First-principles data

[optB88-vdW//rev-vdW-DF2] elementary step BH3* → BH2* + H* on the Ru(10-15) surface precovered by 2.4 Me-amd nm⁻², 1.69 nm² cell, Me-amd: N,N'-dimethylacetamidinate (remark: the same calculation in rev-vdW-DF2 missed its lab check on clean surfaces' barriers): activation energy from the adsorbed reactant = 0.10 eV, reverse Ea relative to isolated adsorbed products = 0.31 eV
[RPBE//rev-vdW-DF2] reaction Ru(C6H6)(chd)* → Ru(C6H6)* + chd* on Al-terminated RuAl(100) precovered with 4.3 C2H5 per nm², 1.61 nm² cell, chd: 1,3-cyclohexadiene (remark: only an estimate, as no saddle converged; the reactant is unbound in this method, so this means little): activation energy from the adsorbed reactant = 6.95 eV
[RPBE//rev-vdW-DF2] N2H4* dissociation to 2 NH2* on the Mo(110) surface covered with 1.8 CH2CHCHCH2 per nm², 1.12 nm² cell (remark: the layer has a lower arrangement that the search missed): activation energy from the adsorbed reactant = 0.21 eV, reverse Ea relative to isolated adsorbed products = 3.09 eV, difference in gas-referenced transition-state energy between the covered and clean surfaces (covered − clean) = 0.39 eV
[rev-vdW-DF2] the reaction CHCCHCHCO* → CHCHCCH* + CO* on Ir(100) (remark: this method missed its lab check): activation energy from the adsorbed reactant = 0.35 eV
[optB88-vdW//rev-vdW-DF2] reaction Rh(CH2CHCHCH2)(Cp)* → Rh(CH2CHCHCH2)* + (Cp)* on Rh(111) (remark: the same calculation in rev-vdW-DF2 missed its lab check; an adsorbate's ring lies on the surface, and has nearly left its metal; the saddle has no imaginary mode on a rigid slab; the top lies below the separated reactants or products): activation energy from the adsorbed reactant = -0.02 eV
[RPBE//rev-vdW-DF2] the reaction CH3CNC(CH2)CH2* → CH3CNC(CH)CH2* + H* on Al/Cu-terminated θ-CuAl2(101) (remark: the surface itself rearranges): activation energy from the adsorbed reactant = 1.50 eV
[r2SCAN+rVV10//rev-vdW-DF2] the reaction NiCl2* → NiCl* + Cl* on Ni/Si-terminated NiSi(111) precovered with 5.2 CH3 per nm², 1.16 nm² cell (remark: the same calculation in rev-vdW-DF2 missed its lab check on clean surfaces' barriers; the layer rearranges into a higher form than its reference, and a lower one may exist; it may split as it lands; the barrier may be too high, as the path starts above the reactants' lowest state): activation energy from the adsorbed reactant = 0.88 eV
[RPBE//rev-vdW-DF2] reaction HCl* → Cl* + H* on Si-terminated PtSi(011) (axes b < a < c) precovered with 6.3 Cl per nm², 1.58 nm² cell (remark: the surface itself rearranges): activation energy from the adsorbed reactant = 1.32 eV, apparent activation barrier, referenced to the gas-phase reactant = 1.34 eV, difference in gas-referenced transition-state energy between the covered and clean surfaces (covered − clean) = 1.14 eV